Calculated properties

Q: What does r²SCAN-D4//ωB97X-D3(BJ) give for the Cl-loss channel forming LaHCl⁻ in DEA to gaseous LaHCl2 (remark: not checked against measurements)?
A: The thermochemical threshold energy at 0 K is 4.27 eV.

Task: estimate the PBEsol ΔSCF on r²SCAN+rVV10 geometries result for an O atom (in C4H13N2OZr; bonded to H and Zr, and to Zr of the surface) of the adsorbed product of the step O-Zr(NMe2)3* + H2O → O-Zr(NMe2)2(OH)* + HNMe2 (earlier: Zr(NMe2)4 binds at O-H and loses NMe2 as HNMe2) on hydroxylated monoclinic ZrO2(-111), with 4.5 bridging OH per nm² (coverage 0.75 per nm²) (remark: its lab check passed, but had no case like this; the product may have lower forms).
Answer: core-level O 1s binding energy (from the vacuum level of the adsorbate-free surface, calibrated to one measured line) 536.70 eV and core-level O 1s binding-energy shift (relative to the substrate's own line) 1.87 eV

Q: What does ωB97X-D3(BJ) give for the gas-phase protolysis Co(tmeda)Cl2 + HCOOH → Co(tmeda)(HCOO)Cl + HCl (tmeda: tetramethylethylenediamine)?
A: The Co-O distance (new bond in the first product) is 1.95 Å, the Co-O Mayer bond order (new bond in the first product) is 0.65, the Hirshfeld charge on the Co in the first product is 0.33 e, the H-Cl distance (new bond in the second product) is 1.28 Å and the H-Cl Mayer bond order (new bond in the second product) is 0.99.

Q: What does HSE06 on r²SCAN geometries give for a Zn atom (bonded to 4 O; 2.99 Å from the defect) at interstitial H (charge +1; as a hydroxyl; nearest metals Zn at 2.3 Å, Ga at 2.4 Å, In at 2.5 Å, In at 2.8 Å and Zn at 3.0 Å) in amorphous InGaZnO4 quenched at 3 K/ps (remark: such values missed their lab check; a learned potential made the glass; includes a lasting rearrangement of the glass)?
A: The quadrupole coupling C_Q of ⁶⁷Zn is 22.0 MHz.

Q: What does PBEsol + Landauer transport give for the Σ27 (552)[1-10] symmetric tilt grain boundary in fcc Cu (remark: the same calculation in r2SCAN missed its lab check)?
A: The specific resistance is 0.238 fΩ m², the mean electron reflection probability is 21.5 % and the Landauer conductance per area is 0.9034 ×10¹⁵ S/m².

Q: What does DFT-HSE06 give for V_O with added H near the a-HfO2/a-InGa3Zn2O8 interface (d_int = 0.1 Å (in a-HfO2, from interface #2)) (remark: one site in one model; the passivant doesn't stay bonded at the defect)?
A: The net spin moment (charge state +3) is 0.00 μB, the length of the H atom's shortest bond, to O (charge state +3) is 1.016 Å and the intrinsic atomic orbital (IAO) charge of the H atom (charge state +3) is 0.34 e.

Q: What does r²SCAN+rVV10 give for ZrO2:Mg (Pca2₁, 3.12% cation-site substitution, 1.56% of O sites vacant for charge balance) ((001) film biaxially strained by -2%, one Zr31MgO63 SQS, P reversal in 32 f.u., lowest path found, path unconstrained) (remark: not checked against measurements; the path passes a structure below both polar states)?
A: The switching barrier is 26.3 meV per formula unit.

Task: estimate the RPBE//r²SCAN+rVV10 result for the removal of one surface atom as SiF2(g) on Si(111):H, one H on each top Si atom, after substituting F for 7.8 H per nm² (surface unit cell of 1.15 nm²) (remark: not checked against measurements; an upper bound).
Answer: removal energy (at the easiest site found, with any ligands taken from the surface) 3.92 eV

Task: estimate the r²SCAN+rVV10 result for MeCHO adsorbed on amorphous SiO2 with 4.1 Si-CH3 per nm² (coverage 0.69 per nm², reacted: C3H7O (with CH3 from the surface, on Si)) (remark: not checked against measurements; one small patch, and a learned potential made the glass; other products may be lower).
Answer: reactive adsorption energy from the gas (negative if exothermic) -1.96 eV

Task: estimate the ωB97X-D3(BJ) result for gaseous SiF3(dmp)⁺ (doublet, rearranged, cation of: (3-dimethylaminopropyl)trifluorosilane).
Answer: zero-point energy 4.846 eV

Task: estimate the harmonic transition-state theory on rev-vdW-DF2 result for the *BH2N(C(CH3)(NCH(CH3)2))(CH(CH3)2) → *iPr-amd + *BH2 step on cobalt (0001) (iPr-amd: N,N'-diisopropylacetamidinate) (remark: this method missed its lab check on barriers).
Answer: log10 of the forward rate constant in s⁻¹ (200 °C) 3.2, log10 of the forward rate constant in s⁻¹ (300 °C) 5.0, log10 of the forward rate constant in s⁻¹ (400 °C) 6.3, log10 of the backward rate constant in s⁻¹ (300 °C, per site at unit coverages) 9.8 and log10 of the reaction probability per collision from the gas (300 °C) 0.0

Task: estimate the PBEsol ΔSCF on r²SCAN+rVV10 geometries result for an N atom (bonded to 2 C and Si, and to Hf of the surface) of intact adsorbed SiMe3(NMe2) on HfO2(-111) (monoclinic, fluorinated, F coverage 18.3 nm⁻²) (at a coverage of 0.76/nm²) (remark: its lab check passed, but had no case like this; the surface is metastable, as it has a lower form; a bond of the surface opens).
Answer: core-level N 1s binding energy (from the vacuum level of the adsorbate-free surface, calibrated to one measured line) 406.67 eV